Simulation summary

With HSE06 hybrid DFT, we obtain for TiWO₄ (space group C2/m) a calculated Eg of 0.0 eV. Calculations on Hᵢ× in InAl₃PAs₃ (space group P3m1) (48-atom cell, μi = μi(pure element)) with r2SCAN meta-GGA yield a formation enthalpy of 2.0 eV. Calculations on a neutral Cd-on-Mg antisite in MgCd5S6 (space group P3m1) (48-atom cell, from the pure elements) with SevenNet-l3i5 (machine-learned potential) yield a formation enthalpy of 1.5 eV. With HSE06 hybrid DFT, we obtain for Ir_Pd× (site 1 of 2) in IrPd₃ (space group I4/mmm) (32-site supercell) an electronic density of states near the Fermi level (within about 0.4 eV) of 0.901 states/eV per atom. With DFT (PBEsol), we obtain for Zr₃TiCd₂Au₂ (space group P2₁/m) a formation energy of -0.3 eV atom⁻¹. Calculations on the (110) surface of Rh5CuAl4 (space group P4/mmm) (4.2 Å film) with HISS yield a WF of 4.8 eV. Calculations on the (100) Pb₃Sn₂SeTe₄ surface (space group I4/mmm) (d_slab = 6.7 Å) with DFT (PBEsol) yield a WF of 4.2 eV. Calculations on Zn substituting for Si in Ti5Si3 (space group P63/mcm) (1 in 18) with r2SCAN meta-GGA yield an electronic density of states near the Fermi level (within about 0.4 eV) of 0.641 states/eV per atom. Calculations on the (110) Hf₄FeSi surface (space group P4/mcc) (d_slab = 9.0 Å) with DFT-LDA (remark: doubtful: it includes the strain energy of another functional's geometry) yield a surface energy of 2.2 J m⁻². With r2SCAN meta-GGA, we obtain for Na₃Sr₃AsPSb (space group P-6) an atomic volume of 28 Å3/atom. With HSE06+D3(BJ), we obtain for Y_Bi (site 2 of 2) in SrBi₂O₄ (space group C2/m) (substitution level 1/8) a calculated widest DOS gap near the Fermi level EF of 3.626 eV and a calculated E_gap (HOMO-LUMO) of 3.626 eV. With HSE06 hybrid DFT, we obtain for MgSn5 (space group P-62m) (remark: doubtful) an electronic density of states near the Fermi level (within about 0.4 eV) of 0.435 states/eV per atom. With r2SCAN+rVV10, we obtain for the (11-20) W₄C₃ surface (space group R-3m) (d_slab = 6.0 Å) a surface energy of 2.9 J m⁻². With r2SCAN meta-GGA, we obtain for Sb_Pb in laurionite-type HPbOI (with 12.5% antimony) a cell spin magnetic moment of 1 μB and a largest local magnetic moment (spin contribution) of 0.181 μB. Calculations on Ba₂ThAg₂Se₅ (space group C2/m) with DFT (PBEsol) yield an atomic volume of 28 Å3/atom. With r2SCAN meta-GGA, we obtain for Ga substituting for Cd in CdHg3STe3 (space group Pmm2) (1 in 4) a unit cell dimension a of 4.497 Å, a b-axis lattice constant of 4.590 Å, a unit-cell parameter c of 12.71 Å, a mean distance between the dopant and its 4 nearest neighbours of 2.508 Å and a relative variation of the volume per atom of -0.334 %. With r2SCAN meta-GGA, we obtain for the (110) surface of VPt8 (space group I4/mmm) (11.7 Å film) a surface energy of 1.9 J m⁻². Calculations on Au_Ag (next to 8 Ag and 4 Sn) in Ag₅Sn₂ (space group P-1) (substitution level 1/20) with GAM (remark: doubtful: it includes the strain energy of another functional's geometry) yield an energy of substitution of -0.1 eV. With r2SCAN+SOC, we obtain for Ta_W× (site 3 of 3) in TaW₃Mo₂N₆ (space group Cm) (36-site supercell) an electronic density of states near the Fermi level (within about 0.4 eV) of 0.460 states/eV per atom. Calculations on a neutral N vacancy in LaSc2NO2 (space group P-3m1) (24-atom cell, from the pure elements) with DFT (PBEsol) yield a formation enthalpy of 4.5 eV. With r2SCAN meta-GGA, we obtain for Zn substituting for As in LaPdAs (space group P63/mmc) (1 in 8) an energy of substitution of 2.5 eV. Calculations on P_O in antiperovskite Ba₃SnO (substitution level 1/8) with DFT (PBEsol) (remark: doubtful) yield an energy of substitution of 4.9 eV. With DFT (PBEsol), we obtain for Va_Sn× in Pt₅SnP (space group P4/mmm) (28-atom cell, μi = μi(pure element)) a formation enthalpy of 1.5 eV. With r2SCAN+SOC, we obtain for Pt₅AlSn (space group P4/mmm) an electronic density of states near the Fermi level (within about 0.4 eV) of 0.472 states/eV per atom. With MACE-MPA-0 (machine-learned potential), we obtain for RbK5AsBi (space group P-6m2) a bulk modulus K of 12 GPa. Calculations on the (010) TaPt₅ surface (space group Cmmm) (d_slab = 17.7 Å) with HSE06 hybrid DFT yield a calculated Eg of 0.0 eV. With HISS, we obtain for Sr_Bi in α-Bi (substitution level 1/32) an electronic density of states near the Fermi level (within about 0.4 eV) of 0.194 states/eV per atom. Calculations on Bi substituting for Ca in SrCaNb2O6 (space group I-42m) (1 in 4) with r2SCAN meta-GGA yield a unit cell dimension a of 5.620 Å, a unit-cell parameter c of 8.090 Å, a mean distance between the dopant and its 8 nearest neighbours of 2.905 Å and a relative variation of the volume per atom of 0.395 %. Calculations on the (100) ScZn₂Ga₂ surface (space group I4/mmm) (d_slab = 3.9 Å) with HSE06 hybrid DFT yield a WF of 3.9 eV. Calculations on the (110) MgRuNiGa surface (space group F-43m) (d_slab = 4.2 Å) with HISS yield an electronic density of states near the Fermi level (within about 0.2 eV) of 0.574 states/eV per atom. Calculations on Te_Se (site 3 of 5) in NbMo₃S₃Se₅ (space group Cm) (substitution level 1/10) with HSE06+D3(BJ) yield an energy of substitution of 0.7 eV. Calculations on TiSi₂NbC₄ (space group P3m1) with r2SCAN meta-GGA yield an electronic density of states near the Fermi level (within about 0.4 eV) of 0.258 states/eV per atom.